{"formula": "Mo((CH3)3CN)Cl adsorbed on Mo(110)", "xc": "rev-vdW-DF2", "shortest bond from adsorbate Mo to surface Mo [Å]": 2.42, "shortest bond from adsorbate N to surface Mo [Å]": 2.14, "shortest bond from adsorbate Cl to surface Mo [Å]": 2.57, "longest C-C bond length within the adsorbate [Å]": 1.54, "Mo-C bond length within the adsorbate [Å]": 2.66, "Mo-N bond length within the adsorbate [Å]": 2.14}